We ran r2SCAN-D4//ωB97X-D3(BJ) on gas-phase protolytic ligand exchange between PtF6 and (CH3)3CNH2 forming Pt((CH3)3CNH)F5 and HF (remark: the same calculation in ωB97M-V missed its lab check on activation energies; strong spin-orbit coupling is left out) and found that its activation enthalpy at 298 K (from separated reactants, triplet path) is -46.0 kJ/mol.

We ran r2SCAN-D4//ωB97X-D3(BJ) on the protonolysis reaction InF3(g) + PH3(g) → In(PH2)F2(g) + HF(g) (remark: the same calculation in ωB97M-V missed its lab check on activation energies) and found that its activation enthalpy at 298 K (from separated reactants, singlet path) is -11.3 kJ/mol.

We ran PW6B95-D3(BJ)//ωB97X-D3(BJ) on gas-phase protolytic ligand exchange between WCl6 and CH3C(O)OH forming W(CH3C(O)O)Cl5 and HCl (remark: the same calculation in ωB97M-V missed its lab check on activation energies; part of the path wasn't followed, so the barrier may be higher) and found that its activation enthalpy at 298 K (from separated reactants, singlet path) is 78.1 kJ/mol.

We ran ωB97M-V//ωB97X-D3(BJ) on the gas-phase ligand exchange Al(CH3)2Cl + SiH2I2 → Al(CH3)ClI + SiH2ICH3 (remark: not checked against measurements) and found that its activation enthalpy at 298 K (from separated reactants, singlet path) is 81.8 kJ/mol.